## triclinic ordered Hf$_{0.75}$Zr$_{0.25}$O$_2$ in P$\bar{1}$, electrons
HSE06+SOC results
S at carrier concentration 1e+18 cm⁻³ and T = 300 K: -579 μV/K
S at carrier concentration 1e+19 cm⁻³ and T = 300 K: -382 μV/K
S at carrier concentration 1e+20 cm⁻³ and T = 300 K: -195 μV/K
S at carrier concentration 1e+21 cm⁻³ and T = 300 K: -58 μV/K